Calculated properties

We ran r2SCAN on Zr₂Ru₃IrSi₂Ge (space group Amm2) and found that its density of states within about 0.2 eV of the Fermi energy is 0.470 states/eV per atom.